{"formula": "oxygen interstitial (O_i) in the vicinity of the interface between HfO2/SiO2 and Si0.75Ge0.25(001) coherently strained to silicon", "case": "a-SiO2 region, 0.9 Å from interface 1 (top face of Si0.75Ge0.25(001) facing SiO2), 2×Si at q = 0, 2×Si at q = -2", "xc": "r2SCAN meta-GGA", "remark": "one site in one model; shallow levels aren't counted; the defect moves or rebonds away from this site; its depth differs with its charge", "sole stable charge state within the Si0.75Ge0.25 band gap [e]": -2}
{"formula": "Si dangling bond (backed by two O and one Si) with added S near the interface of SiO2 on Si0.75Ge0.25(110) strained to Si", "case": "1.4 angstroms inside the SiO2 (amorphous) from interface 1", "xc": "TASK", "remark": "one site in one model; shallow levels aren't counted; a lower structure may be missing; the passivant also bonds to other atoms", "sole stable charge state within the Si0.75Ge0.25 band gap [e]": -1}